Simulation summary

[r²SCAN+U (on a learned potential's structures, which DFT didn't relax again where its forces were small, with any size correction from that potential's own relaxations)] La2Ti2O7 in Cmc21 (remark: here with no correction for the supercell's size): migration barrier for O by vacancies in all three directions = 1.47 eV